monoclinic HfO2, substitutional In on the Hf site paired with substitutional Si on the Hf site, C1 geometry, q = -1 / HSE06 at r2SCAN's lattice / interatomic distance d_Si–O from the defect Si, averaged over 2 adjacent O atoms: 1.646 Å